DFT results

## Si5CSn4 [R3m]
optPBE-vdW results
density of states within about 0.2 eV of the Fermi level: 0.076 states/eV per atom

## Co6IrPt [P4/mmm]
PBEsol results
density of states within about 0.2 eV of the Fermi level: 1.505 states/eV per atom
spin polarisation near the Fermi level: -24.10 %
largest spin moment on one atom: 1.692 μB

## Co4PtNi3 [C2/m], -2.25% biaxial strain parallel to (100)
EAM (force field) results
volume: 11 Å³/atom

## Pb2FeNbO6 [Fm-3m], +0.8% uniaxial strain along [110]
HSE06 results
remark: not the ground state
largest spin moment on one atom: 4.244 μB
energy relative to the unstrained cell: 0.470 meV/atom
uniaxial stress, positive in tension: 1.765 GPa
expt.: unstrained PbFe0.5Nb0.5O3 (alloy, rhombohedral perovskite, R3): ordered moment = 2.55 μB (polycrystal, for Fe, 4.2 K, neutron diffraction)

## BiTeF [P3m1]
LDA results
hole mass (harmonic mean over directions): 0.407 m_e

## PdNi2CoIn2 [Cmmm]
vdW-DF-C09 results
density of states within about 0.2 eV of the Fermi level: 1.125 states/eV per atom
spin polarisation near the Fermi level: -55.36 %
largest spin moment on one atom: 2.012 μB

## Sr3N2 [C2/m], -3% uniaxial strain along [100]
HSE06 results
calculated smallest direct gap: 1.740 eV

## Ba8Cu3Au3Zn2 [Fmm2], Fmm2 ordered phase, 100% dissimilar pairs
r2SCAN results
lattice constant a: 9.297 Å
lattice constant b: 9.316 Å
lattice constant c: 25.11 Å
density: 6.142 g/cm³
mean distance to the nearest neighbour: 3.008 Å